[DFT (PBE)] AlInSb2 in R3m, (11-20) face, 6.7 Å thick layer: ionization energy = 4.61 eV
[WC] AlPO4 (aluminum orthophosphate) in P21, (001) face, 13.5 Å thick layer: ionization energy = 7.84 eV
[HSE06@PBE] GaAl2SbAs2 in I-4m2, (100) surface, 8.4 Å film: ionization energy = 5.22 eV
[WC] zinc-blende AlP in F-43m, (110) surface, 5.8 Å film: ionization energy = 5.57 eV
[r2SCAN+D3(BJ)] Mo2S3Se in Pm, 2D sheet, N = 2 layers (remark: doubtful): ionization energy = 5.14 eV
[WC] InSb (indium(III) antimonide), (110) face, 6.9 Å thick layer: ionization energy = 4.50 eV; vs observed: ionisation energy 4.77 eV (single crystal, (110) face, photoelectric threshold)
[revPBE] wurtzite aluminium arsenide in P63mc, (10-10) face, 3.5 Å thick layer: ionization energy = 5.41 eV; vs observed: AlAs (F-43m): ionisation energy 6 eV
[DFT-LDA] In3NP2 in P3m1, (11-20) face, 3.9 Å thick layer: ionization energy = 5.64 eV
[r2SCAN+rVV10] BiSnSbTe4 in R3m, 2D sheet, layer number N = 1 (remark: doubtful): ionization energy = 5.10 eV
[HSE06@PBE] MgZnO2 in C2/m, (010) surface, 6.1 Å film: ionization energy = 6.35 eV
[HSE06 hybrid DFT] InAl5As6 in Cm, (010) face, 12.2 Å thick layer: ionization energy = 5.71 eV
[PBEsol+D3(BJ)] cubic strontium difluoride, (111) face, 13.3 Å thick layer: ionization energy = 7.40 eV; vs observed: SrF2 (Fm-3m): ionisation energy 10.96 eV (printed as work function, counted from valence band top)
[PBE+D3(BJ)] InLiBr2I2 in P2/m, 2D sheet, layer number N = 1: ionization energy = 6.68 eV
[DFT (PBEsol)] Sc2O3 (scandium(III) oxide) in C2/m, (100) face, 16.9 Å thick layer: ionization energy = 6.56 eV
[HSE06 hybrid DFT] wakefieldite (yttrium vanadate), (110) face, 5.0 Å thick layer: ionization energy = 8.63 eV
[PBE0@PBE] SiGe in I-4m2, (100) surface, 5.9 Å film, hydrogen-capped: ionization energy = 5.41 eV